Calculations on monoclinic In₂Mg₂Se₅ (Pm) (scheme: MBD-FI, parts: layers) with HSE06 without dispersion (on r2SCAN+rVV10's structures) yield an exfoliation energy per unit area from dispersion-uncorrected HSE06 of 6.6 meV Å⁻².